r²SCAN gives CaInAlF6 (P312) an energy above hull (E_hull) of 85 meV per atom, an E_coh per atom of 4.95 eV atom⁻¹ and a density of 3.24 g/cm^3.